Computed values

| Compound | Symmetry | Case | Method | Remark | Result | experiment |
|---|---|---|---|---|---|---|
| tetragonal Y2AgSn | P4/mmm | - | WC | - | mean density of states in a window of roughly ±0.4 eV centred on E_F 0.797 states/eV per atom | - |
| trigonal Ti2Ru3Ga | P-3m1 | indium dopant on a gallium site (In_Ga), 1 in 6 | r2SCAN | - | cell parameter a 4.323 Å; c lattice constant 10.55 Å; average distance from the impurity site to the 14 nearest atoms 2.853 Å; relative change in volume per atom 1.193 % | - |
| Ag2HgGeSSe3 | Cm | (010) surface, 16.6 Å film | r²SCAN+SOC | doubtful: it includes the strain energy of another functional's geometry | surface formation energy 0.31 J/m2 | - |
| triclinic HfZr2S3Te3 | P1 | nanosheet, 1 layer | LDA | doubtful: it includes the strain energy of another functional's geometry | E_form -1.18 eV atom⁻¹ | - |
| Sc3AsTe | P21/m | (100) surface, 12.8 Å film | PET-OMat-S (machine-learned potential) | - | surface formation energy 0.72 J/m2 | - |
| orthorhombic ordered Sn0.125Ge0.875 | Imm2 | neutral tin vacancy defect (Vac_Sn), 32-atom cell, Ge-rich | r2SCAN | - | E_f 2.78 eV | - |
| trigonal AuCu2Sn3 | P-3m1 | germanium dopant on a tin site (Ge_Sn) (site 2 of 3), 1 in 18 | r²SCAN+SOC | - | mean density of states in a window of roughly ±0.4 eV centred on E_F 0.307 states/eV per atom | - |
| monoclinic Ca2Pd2Ga | C2/c | - | PBEsol | - | cell volume per atom 20.8 Å3/atom | - |
| tetragonal CaPd4Ge2 | P4_2/mnm | silver dopant on a palladium site (Ag_Pd), 1 in 16 | r²SCAN+rVV10 | - | substitution energy E_sub 0.95 eV | - |
| trigonal Mg2SiO4 | P-3m1 | lead dopant on a silicon site (Pb_Si), 1 in 4 | DSH | - | calculated largest E_g near the Fermi energy 6.154 eV; calculated highest occupied to lowest unoccupied eigenvalue gap 6.154 eV | undoped Mg2SiO4 (forsterite, Pnma): optical gap 7.5 eV (single crystal, onset of absorption, possibly excitonic, band gap may be higher, optical transmission) |
| tetragonal ordered Cs0.5Li0.5I | P4/nmm | - | HSE06 | - | cell parameter a 5.621 Å; c lattice constant 10.74 Å; density 3.853 g/cm³; mean NN distance 3.071 Å; smallest interatomic separation 2.715 Å | - |
| monoclinic BaSrCaPbSe4 | P2/m | - | PBEsol | - | cell volume per atom 29.8 Å3/atom | - |
| Cd3HgSe2S2 | Amm2 | - | HSE12 | - | conduction-band effective mass 0.12 m_0 | - |
| monoclinic Pd2In | C2/m | - | PBEsol | - | lowest optical phonon frequency at Γ (imaginary shown as negative) 92.05 cm^-1 | - |
| rhombohedral GaS | R-3m | iridium dopant on a sulfur site (Ir_S), 1 in 14 | r²SCAN+rVV10 | - | cell parameter a 3.617 Å; c lattice constant 21.92 Å; average distance from the impurity site to the 3 nearest atoms 2.375 Å; relative change in volume per atom -4.244 % | - |
| tetragonal ordered Hf2Sn0.5Ge0.5 | P4/mcc | - | SevenNet-0 (machine-learned potential) | - | E_form -0.45 eV atom⁻¹ | - |
| Cs2NiBr5 | I4mm | (100) surface, 7.5 Å film | PBEsol | - | calculated bandgap energy 0.49 eV | - |
| tetragonal La2CoAuC | P4/mmm | - | HSE06 | - | stiffness matrix element C33 286.7 GPa; stiffness matrix element C44 22.24 GPa; VRH Poisson's ratio 0.320; polycrystalline longitudinal sound velocity 4.231 km/s; polycrystalline transverse sound velocity 2.179 km/s; θ_D from the mean sound velocity 264.0 K | - |
| (110) orthorhombic Mg2MnGaN4 surface | Pmn2_1 | 8.5 Å film | WC | doubtful: it includes the strain energy of another functional's geometry | surface formation energy 1.39 J/m2 | - |
| BaPt2Sb2 | C2/m | (110) surface, 19.1 Å film | r²SCAN+rVV10+SOC | - | work function 3.85 eV | - |
| Pt4Pd4Zn | I4/mmm | (100) surface, 8.2 Å film | PBEsol | - | mean density of states in a window of roughly ±0.2 eV centred on E_F 1.398 states/eV per atom | - |
| NbMoS2Se2 | - | arsenic dopant on a sulfur site (As_S) (next to 1 Mo and 2 Nb) in a sheet, 1 in 12 | r2SCAN | - | mean density of states in a window of roughly ±0.4 eV centred on E_F 0.488 states/eV per atom | - |
| tetragonal Mg2AuSn | P4/mmm | - | MS-B86bl | doubtful: it includes the strain energy of another functional's geometry | E_form -0.43 eV atom⁻¹ | - |
| PbSnSe2 | P2/m | P substituting for Se (site 4 of 4), 1 in 16 | PBEsol | - | cell parameter a 8.476 Å; lattice constant b 6.002 Å; c lattice constant 9.483 Å; average distance from the impurity site to the 6 nearest atoms 2.868 Å; relative change in volume per atom -0.689 % | - |
| rhombohedral KNaPb2Br6 | R3 | neutral bromine-on-lead antisite defect (Br_Pb) (site 2 of 2), 30-atom cell, from the pure elements | PBEsol+D3(BJ) | doubtful: it includes the strain energy of another functional's geometry | E_f 3.24 eV | - |
| (11-20) rhombohedral In3Al2P4Sb surface | R3m | 4.1 Å film | HSE06 | - | calculated bandgap energy 2.50 eV | - |
| orthorhombic YCu3Ga2 | Cmmm | silver dopant on a copper site (Ag_Cu) (8-fold site), 1 in 18 | vdW-DF-C09 | doubtful: it includes the strain energy of another functional's geometry | substitution energy E_sub 0.49 eV | - |
| (100) tetragonal Cs3H2F surface | I4/mmm | 6.5 Å film | HSE06 | - | calculated lowest direct bandgap 2.633 eV | - |
| (110) cubic double perovskite Ba2YNbO6 surface | - | 5.9 Å film | PBEsol | - | ionization potential (IP) 5.07 eV | - |
| PdBiSe | P213 | (001) surface, 9.6 Å film | r2SCAN | - | calculated bandgap energy 0.00 eV | bulk PdBiSe (P213): band gap 0 eV (a metal, no gap) |
| tetragonal HfZr2TiSi4O16 | P-4m2 | - | LAK | - | median of the optical transition energies 9.608 eV | - |
| monoclinic BiSb3O2S4 | Cm | - | DD-r²SCANH | - | calculated bandgap energy 2.18 eV | - |